| Compound | Space group | Functional | Mean interband ε2 from 800 to 2500 nm |
|---|---|---|---|
| La6Ge2AsSe3 | C2/m | r²SCAN+rVV10 | 6.0 |
| Sb₂TaZr₅ | I4/mcm, #140 | r²SCAN | 39 |
| Ag₂FPd | P4/mmm, #123 | r²SCAN | 5.9 |
| ScHfIr | Pnma | r²SCAN | 24 |
| Ge₂Pd₃Zr | Pmc2₁, #26 | r²SCAN | 34 |
| Ga₃IrRu₂Zr₃ | P6̄2m, #189 | r²SCAN | 35 |
| HfZr2N | Cmc21 | r²SCAN | 30 |
| Cu₄Pt₃ | R3̄, #148 | r²SCAN | 35 |
| VGeSb | P4/nmm | r²SCAN | 16 |
| MnRu₅V₄ | P4/mmm, #123 | r²SCAN | 45 |
| HfNiSi₃ | Cmmm, #65 | r²SCAN | 38 |
| Al₄CuRu₃ | Pmmm, #47 | r²SCAN | 21 |
| MoNiV | P4/nmm, #129 | r²SCAN | 48 |
| Cr₃Mo₂V₄ | P3̄m1, #164 | r²SCAN | 44 |
| BaGe₂Zn₂ | I4/mmm, #139 | r²SCAN | 17 |
| NbPt₆Rh₅ | Immm, #71 | r²SCAN | 91 |
| ZrPd2Ag | Pmmn | r²SCAN | 24 |
| N₂TaY | Pnma, #62 | r²SCAN | 22 |
| AlPd₁₂Sb₃ | P4/mmm, #123 | r²SCAN | 36 |
| MgP₂Pt₇Sb₂ | I4/mmm, #139 | r²SCAN | 45 |
| InRh₅Ti₄ | P4/mmm, #123 | r²SCAN | 36 |
| FeNb₂V | P4/mmm, #123 | r²SCAN | 59 |
| V2AuGa | P4/nmm | r²SCAN | 24 |
| AlZn₃Zr₁₂ | P4/mmm, #123 | r²SCAN | 52 |
| B₆FeY₂ | Pbam, #55 | r²SCAN | 16 |
| AuGaNbZn | Pmmm, #47 | r²SCAN | 20 |
| W2Rh | I4/mmm | r²SCAN | 39 |
| ZrPtGa2 | Cmcm | r²SCAN | 22 |
| Cu6Au8Ga | R-3 | r²SCAN | 42 |
| Au7Ga3 | P63mc | r²SCAN | 50 |
| B₄ErRe | Pbam, #55 | r²SCAN | 20 |
| In₂LaPd₅ | Immm, #71 | r²SCAN | 26 |